Computed values

Crystal, Symmetry, Theory, Mean atomic volume [Å³ per atom]
Ba4RhAsBrCl, P2/m, r²SCAN+D3(BJ), 35.2